DFT results

Formula	Space group	System	Functional	Electron affinity [eV]
Al2Ge2O7(010)	P2_1/c	t_film = 14.4 Å	DFT-LDA	5.01
Ga2GeS(110)	I-42d	t_film = 7.9 Å	PBEsol+D3	3.84